We ran r²SCAN with HSE06 band edges on terbium on the calcium site (Tb_Ca) in cubic calcium difluoride (remark: further charges may be stable) and found that its number of unpaired electrons outside 4f shells in charge state +1 is 0.00 and its number of unpaired electrons outside 4f shells in charge state 0 is 1. We ran r²SCAN with HSE06 band edges on terbium on the sodium site (Tb_Na) in K4Na2Si6O15 [C2/c] (remark: further charges may be stable) and found that its number of unpaired electrons outside 4f shells in charge state +2 is 0.00 and its number of unpaired electrons outside 4f shells in charge state +1 is 1. We ran r²SCAN with HSE06 band edges on promethium on the strontium site (Pm_Sr) in Sr3MoO6 [P21/c] (site 2a at 0 0 0) (remark: further charges may be stable) and found that its number of unpaired electrons outside 4f shells in charge state +1 is 0.00 and its number of unpaired electrons outside 4f shells in charge state 0 is 1. We ran r²SCAN+rVV10 with HSE06 band edges on Tb on Cu's site in stannite Cu2ZnSiTe4 [I-42m] (remark: further charges may be stable) and found that its number of unpaired electrons outside 4f shells in charge state +2 is 0.00, its number of unpaired electrons outside 4f shells in charge state +1 is 1 and its number of unpaired electrons outside 4f shells in charge state 0 is 0.00. We ran r²SCAN with HSE06 band edges on a potassium-on-erbium antisite (K_Er) in K4Er3ScO8 [R-3m] (remark: further charges may be stable) and found that its number of unpaired electrons outside 4f shells in charge state -1 is 1 and its number of unpaired electrons outside 4f shells in charge state -2 is 0.00. When Mg on Dy's site in Dy2OS2 [P21/c] (site 4e at 0.08 0.14 0.32) is calculated with r²SCAN with HSE06 band edges (remark: further charges may be stable), the number of unpaired electrons outside 4f shells in charge state 0 is 1 and the number of unpaired electrons outside 4f shells in charge state -1 is 0.00. When praseodymium on the yttrium site (Pr_Y) in KBaYSi2O7 [P21/c] is calculated with r²SCAN with HSE06 band edges, the number of unpaired electrons outside 4f shells in charge state +1 is 1 and the number of unpaired electrons outside 4f shells in charge state 0 is 0.00. When gadolinium on the calcium site (Gd_Ca) in calcium nitride fluoride (Ca2NF) [Fd-3m] is calculated with r²SCAN with HSE06 band edges, the number of unpaired electrons outside 4f shells in charge state +1 is 0.00, the number of unpaired electrons outside 4f shells in charge state 0 is 1 and the number of unpaired electrons outside 4f shells in charge state -1 is 0.00. We ran r²SCAN with HSE06 band edges on sodium on the dysprosium site (Na_Dy) in C-type dysprosium(III) oxide (site 8a at 0 0 0) (remark: further charges may be stable) and found that its number of unpaired electrons outside 4f shells in charge state 0 is 0.00, its number of unpaired electrons outside 4f shells in charge state -1 is 1 and its number of unpaired electrons outside 4f shells in charge state -2 is 0.00. We ran r²SCAN with HSE06 band edges on Er on Lu's site in Lu5GaS9 [P-1] (site 2i at 0.25 0.49 0.01) and found that its number of unpaired electrons outside 4f shells in charge state +1 is 1 and its number of unpaired electrons outside 4f shells in charge state 0 is 0.00. When a zinc-on-erbium antisite (Zn_Er) in CsErZnSe3 [Cmcm] is calculated with r²SCAN+rVV10 with HSE06 band edges, the number of unpaired electrons outside 4f shells in charge state +1 is 0.00, the number of unpaired electrons outside 4f shells in charge state 0 is 1 and the number of unpaired electrons outside 4f shells in charge state -1 is 0.00. We ran r²SCAN+rVV10 with HSE06 band edges on gadolinium on the palladium site (Gd_Pd) in palladium dinitrate (Pd(NO3)2) [P21/c] and found that its number of unpaired electrons outside 4f shells in charge state +1 is 0.00, its number of unpaired electrons outside 4f shells in charge state 0 is 1 and its number of unpaired electrons outside 4f shells in charge state -1 is 0.00. When zirconium on the neodymium site (Zr_Nd) in PbFCl-type NdSF is calculated with r²SCAN with HSE06 band edges (remark: further charges may be stable), the number of unpaired electrons outside 4f shells in charge state +1 is 0.00 and the number of unpaired electrons outside 4f shells in charge state 0 is 1. We ran r²SCAN with HSE06 band edges on promethium on the calcium site (Pm_Ca) in Ca2VO4Cl [Pbcm] (site 4c at 0.12 0.25 0) (remark: further charges may be stable) and found that its number of unpaired electrons outside 4f shells in charge state +1 is 0.00 and its number of unpaired electrons outside 4f shells in charge state 0 is 1. We ran r²SCAN+rVV10 with HSE06 band edges on Ho on Pr's site in CsPrS2 [R-3m] and found that its number of unpaired electrons outside 4f shells in charge state +2 is 0.00, its number of unpaired electrons outside 4f shells in charge state +1 is 1 and its number of unpaired electrons outside 4f shells in charge state 0 is 0.00. When zirconium on the thulium site (Zr_Tm) in TmAcWO6 [P312] is calculated with r²SCAN with HSE06 band edges (remark: further charges may be stable), the number of unpaired electrons outside 4f shells in charge state +1 is 0.00 and the number of unpaired electrons outside 4f shells in charge state 0 is 1.